Simulation summary

Formula & System & Theory & Remark & Charge state stable for all Fermi levels in the Ge band gap [e] \\
\hline
O interstitial near the Ge(001) interface with Al$_2$O$_3$ & 6.3 Å into the amorphous Al2O3 from interface 2, the lower (001) face of Ge against Al2O3, bonded to 1 Al + 1 O at charge 0 & DFT-HSE06 & one site in one model; shallow levels aren't counted & 0.00 \\
an O vacancy near the interface of HfO2 on Ge(001) & 1.2 Å into the amorphous HfO2 from interface 1, the upper (001) face of Ge against HfO2, at a site bonded to 1 Ge + 1 Hf & TASK & one site in one model; shallow levels aren't counted; includes a wider rearrangement of the stack; the defect moves or rebonds away from this site; a lower structure may be missing & 2 \\
germanium dangling bond with three germanium neighbors after fluorine addition, close to the interface of SiO$_2$ with Ge(001) & 1.0 Å into the Ge from interface 2 & HISS & one site in one model; shallow levels aren't counted; a lower structure may be missing & 0.00 \\